We ran r2SCAN+rVV10 on a Pb-on-As substitution (site 1 of 2) in Hf2As (P31m, No. 157) (1 in 9) and found that its N(E) within ~0.4 eV of E_F is 0.583 states/eV per atom. We ran r2SCAN meta-GGA on a S-on-Se substitution (3-fold site) in AgSe3I (Pmna, No. 53) (1 in 24) and found that its calculated largest energy gap near the Fermi level is 1.675 eV and its calculated HOMO-LUMO gap is 1.675 eV. When a (100) film of CaPd2InGa (about 9 Å thick (on the ordered crystal's own axes), with Sn for the outermost Ga) is calculated with N12, the N(E) within ~0.2 eV of E_F is 0.584 states/eV per atom. When a neutral vanadium antisite on the Al site (14-fold site) in V2Al3 (C2/m, No. 12) (30-atom cell) is calculated with DFT (PBEsol), the N(E) within ~0.4 eV of E_F is 0.624 states/eV per atom. We ran vdW-DF-cx on the (10-11) surface of Sc6ReO12 (R-3, No. 148) (11.7 Å film) and found that its maximum site-projected spin moment is 0.640 μB. We ran DFT (PBEsol) on Ta4Mo2RuCo (R-3m, No. 166) and found that its N(E) within ~0.4 eV of E_F is 0.516 states/eV per atom, its electron spin polarization in an energy window around E_F is 26.00 % and its maximum site-projected spin moment is 1.051 μB. We ran SCAN+rVV10 on ordered Sn1.5Si0.5Se3O (C222, No. 21) (remark: doubtful: it includes the strain energy of another functional's geometry) and found that its ΔE_mix vs. C222 Sn3SiO8 and C222 Sn3SiSe8 is 121.0 meV per atom. When YTi2Co3 (P4/mmm, No. 123) is calculated with HSE06 hybrid DFT, the N(E) within ~0.4 eV of E_F is 0.353 states/eV per atom. We ran r2SCAN meta-GGA on Sr substituting for Ca in Ca2PdZn4Si3 (P-4m2) (1 in 8) and found that its N(E) within ~0.4 eV of E_F is 0.302 states/eV per atom. We ran MACE-MPA-0 (machine-learned potential) on Ti4Nb4Mo7Pb (Imma, No. 74) (far pair) and found that its pair interaction energy E_int (negative values indicate attraction) is 0.770 eV. When the (111) surface of L12 Pt3In (Pm-3m) (6.9 Å film) is calculated with r2SCAN+D3(BJ)+SOC, the calculated band gap E_g is 0.0 eV. Experiment gives bulk Pt3In (Cu3Au type, Pm-3m) a band gap of 0 eV (a metal, no gap). We ran HISS on the (110) surface of Co5Si (P4/mmm) (5.4 Å film) (remark: doubtful: the cells may be in different spin or electronic states, so their differences needn't come from the stated change) and found that its magnetic moment per atom is 1.5 μB/atom. When a Cu-on-Ni substitution in HfNi2Si2 (I4/mmm, No. 139) (10% Cu) is calculated with DFT (PBEsol), the N(E) within ~0.4 eV of E_F is 0.501 states/eV per atom. We ran r2SCAN meta-GGA on TaNbN (P-3m1, No. 164) and found that its lattice constant a is 3.098 Å, its lattice parameter c is 9.749 Å, its density is 11.80 g/cc, its mean NN distance is 2.173 Å and its separation of the closest pair of atoms is 2.173 Å. When tantalum triselenide (P21/m, No. 11) is calculated with DFT-LDA, the N(E) within ~0.4 eV of E_F is 0.200 states/eV per atom. When a Ge-on-P substitution (next to 4 Ga) in ordered In0.125Ga0.875P (I-4m2, No. 119) (1 in 16) is calculated with DD-PBE0 (remark: doubtful), the total spin magnetic moment of the cell is 1 μB. We ran r2SCAN+rVV10 on strontium orthostannate (Fddd, No. 70) (remark: doubtful: it includes the strain energy of another functional's geometry) and found that its formation enthalpy is -2.6 eV atom⁻¹. When a neutral Hf monovacancy (site 2 of 2) in MgHf4S8 (C2/m, No. 12) (26-atom cell, from the pure elements) is calculated with vdW-DF3-opt2 (remark: doubtful: it includes the strain energy of another functional's geometry), the formation energy is 3.4 eV. We ran r2SCAN meta-GGA on Ga4As3N (Pm-3m) and found that its N(E) within ~0.4 eV of E_F is 0.481 states/eV per atom and its ΔE_mix vs. Fm-3m GaN and Fm-3m GaAs is 369.1 meV per atom. We ran r2SCAN meta-GGA on Ag substituting for Cu in TaNb4Cu4Si4 (I4/m) (1 in 8) and found that its lattice constant a is 10.22 Å, its lattice parameter c is 3.612 Å, its mean dopant-site bond length (CN = 12) is 2.715 Å and its volume change per atom is 1.681 %. We ran HSE06 hybrid DFT on ordered In0.8Ga0.2P0.6Sb0.4 (Imm2, No. 44) and found that its volume is 28 Å3/atom. We ran r2SCAN meta-GGA on a neutral Al vacancy (site 2 of 5) in InGa2Al5As8 (Cm) (32-atom cell) and found that its average outward displacement of the defect's nearest neighbors is -0.037 Å and its largest displacement of a host atom is 0.101 Å. We ran optB88-vdW on the (100) surface of lithium zinc phosphate (I-4, No. 82) (7.1 Å film) and found that its electron affinity χ is 3.7 eV. We ran N12 on Ti4V2PdAu (Pm, No. 6) and found that its N(E) within ~0.4 eV of E_F is 1.132 states/eV per atom.